Computed values

At the ωB97M-V//r²SCAN+rVV10 level, the reaction MoCl5 → MoCl4* + Cl* on m-HfO2(-111) with surface hydroxyls present as bridging OH (2.3 nm⁻²) and terminal OH (2.3 nm⁻²) (lateral cell area: 1.31 nm²) (remark: r2SCAN+rVV10 missed its lab check on barriers; a higher saddle may lie on the way; an unconfirmed saddle; other bonds change too; the saddle covers only part of the step; the saddle may be that of another motion) shows a ΔE‡ relative to the separated reactants of -3.22 eV. At the transition-state theory on r²SCAN+rVV10 level, the reaction Ta(NMe2)5 → Ta(NMe2)4* + NMe2* (Ta(NMe2)5 = pentakis(dimethylamido)tantalum) at a full inhibitor layer of aniline (bound by aniline → C6H6N* + ½ H2; 2.7 per nm²) on W (110), bare (cell footprint 1.48 nm², gas pressure set to 10 Pa) (remark: not checked against measurements; a product has no bond to the surface, and might desorb; with estimated vibrations) shows a log₁₀ of the net reaction rate per surface site (s⁻¹) at 150 °C, side reactions ignored of -27.0, a log₁₀ of the net reaction rate per surface site (s⁻¹) at 250 °C, side reactions ignored of -23.1 and a log₁₀ of the net reaction rate per surface site (s⁻¹) at 350 °C, side reactions ignored of -20.5. According to transition-state theory on optB88-vdW//r²SCAN+rVV10, the reaction O-H* + LaCp3 → O-La(C5H5)2* + CpH (LaCp3 = tris(cyclopentadienyl)lanthanum) at a full inhibitor layer of (dimethylamino)trimethylsilane (bound by SiMe3(NMe2) + H* → SiC3H9* + C2H7N; 2.8 per nm²) on amorphous SiO2 with 4.1 OH per nm² (1.45 nm² cell, gas at 10 Pa) (remark: not checked against measurements; a spectator ligand has slipped on or left its metal; one patch of a glass that a learned potential made; the slab has a lower form; with estimated vibrations) has a log10 of the rate constant from the adsorbed state in s⁻¹ at 250 °C of -14.5. According to optB88-vdW//r²SCAN+rVV10, the reaction [C4H9S]* + Co(CO)3(NO) → [C4H9S]Co(CO)2(NO)* + CO at a full inhibitor layer of butanethiol (bound by BuSH → C4H9S* + ½ H2; 6.1 per nm²) on Cu (111), bare (lateral cell area: 1.48 nm²) (remark: not checked against measurements; from a constrained structure, not a true saddle) has a ΔE‡ relative to the separated reactants of 3.45 eV and a reaction barrier from the adsorbed state of 3.90 eV.